Compound	Space group	System	Method	Remark	Result
Sc3As2Se	P-3m1, No. 164	-	DFT-LDA	-	electronic density of states near the Fermi level (within about 0.2 eV) 0.302 states/eV per atom
C11b NbSi2	I4/mmm	+4.5% shear strain between [100] and [001]	HSE03	-	electronic density of states near the Fermi level (within about 0.2 eV) 0.262 states/eV per atom; Fermi velocity averaged over the Fermi surface 7.987 10⁵ m/s
Hf2NbGe2	P4/mbm, No. 127	-	HSE06 hybrid DFT	-	electronic density of states near the Fermi level (within about 0.2 eV) 0.339 states/eV per atom
Zr2TaS5Te	Cm, No. 8	+1% biaxial strain in the (001) plane, other dimensions held	vdW-DF2	-	electronic density of states near the Fermi level (within about 0.2 eV) 0.436 states/eV per atom
Au5CoNi2	I4/mmm, No. 139	-	SOGGA	-	electronic density of states near the Fermi level (within about 0.2 eV) 1.131 states/eV per atom; spin polarization ratio near the Fermi energy -70.15 %; maximum spin magnetic moment on a single atom 1.797 Bohr magnetons
CoAg8	I4/mmm, No. 139	-	r2SCAN meta-GGA	-	electronic density of states near the Fermi level (within about 0.2 eV) 0.285 states/eV per atom; spin polarization ratio near the Fermi energy -13.52 %; maximum spin magnetic moment on a single atom 1.999 Bohr magnetons
ScTaRuIn	P4mm	on the lattice of ScZrRuIn	r2SCAN meta-GGA	-	electronic density of states near the Fermi level (within about 0.2 eV) 1.029 states/eV per atom; Fermi velocity averaged over the Fermi surface 2.108 10⁵ m/s
Mo2ReS4Se2	Cm, No. 8	+1.5% biaxial strain in the (001) plane	rev-vdW-DF2	doubtful: the average over energy may be far from the value at the Fermi level itself, and can even change the other way	electronic density of states near the Fermi level (within about 0.2 eV) 0.625 states/eV per atom
WHfTe4	Cm	on the lattice of WVTe4	r²SCAN+rVV10	-	electronic density of states near the Fermi level (within about 0.2 eV) 0.547 states/eV per atom
MoCo4Ga3	P4/mmm	-	HSE06 hybrid DFT	doubtful: a missing or small moment may come from starting with too little spin, or none	electronic density of states near the Fermi level (within about 0.2 eV) 0.188 states/eV per atom
Ta2CrFeRu2	C2/m, No. 12	+1.5% uniaxial strain along [100]	r2SCAN meta-GGA	doubtful	electronic density of states near the Fermi level (within about 0.2 eV) 1.060 states/eV per atom; spin polarization ratio near the Fermi energy -20.61 %; maximum spin magnetic moment on a single atom 2.528 Bohr magnetons; total energy per atom referenced to zero strain 1.592 meV per atom; stress along the uniaxial loading direction (positive for tension) 2.153 GPa
Hg2ZnSb2	P3m1, No. 156	-	DFT-LDA	-	electronic density of states near the Fermi level (within about 0.2 eV) 0.438 states/eV per atom
tetragonal dimolybdenum boride	I4/mcm, No. 140	-0.5% uniaxial strain along [001]	vdW-DF3-opt1	-	electronic density of states near the Fermi level (within about 0.2 eV) 0.719 states/eV per atom
RbGeO	I4/mmm, No. 139	at 2 GPa	r2SCAN meta-GGA	-	electronic density of states near the Fermi level (within about 0.2 eV) 0.170 states/eV per atom
GeCrF6	R-3m, No. 166	on the lattice of GeWF6	GGA-PBEsol	-	electronic density of states near the Fermi level (within about 0.2 eV) 0.321 states/eV per atom; spin polarization ratio near the Fermi energy 100 %; maximum spin magnetic moment on a single atom 3.374 Bohr magnetons
Cs3In3Sb2	R-3m, No. 166	-	GGA-PBEsol	doubtful: the average over energy may be far from the value at the Fermi level itself, and can even change the other way	electronic density of states near the Fermi level (within about 0.2 eV) 1.058 states/eV per atom